Calculated properties

When MgMnInO4 in P4122 (at 300 K) is calculated with r2SCAN+U, the median mean free path of heat-carrying phonons is 170 nm, the median heat-carrier speed is 3.5 km s⁻¹ and the median lifetime of the phonons responsible for heat conduction is 36 ps.
When Nb₄GaSnC₂ in P6̄m2 is calculated with r2SCAN meta-GGA, the superconducting energy gap is 0.56 meV, the relative spread of the superconducting gap is 54 %, the superconducting London penetration depth is 52 nm, the ξ is 130 nm, the γ (with electron-phonon mass enhancement) is 14 mJ/(K² mol of formula units) and the N_↑(EF) + N_↓(EF) is 0.46 per eV per atom.